First-principles data

ωB97X-D3(BJ) run on transition state for conversion of TiBr₃F and HF into TiBr₂F₂ and HBr by homogeneous vapor-phase protonolysis, singlet path finished: incipient H–Br bond distance = 1.63 Å, Mayer bond order (MBO) of the H–Br bond being formed = 0.56
ωB97X-D3(BJ) run on reactant complex (RC) for WBr₅ + (CH₃)₂NNH₂ → W(CH₃N(CH₃)NH)Br₄ + HBr (protolysis, gas phase), doublet finished: H–Br distance (bond formed in the reaction) = 2.94 Å, Mayer bond index of the H-Br bond that the reaction creates = 0.00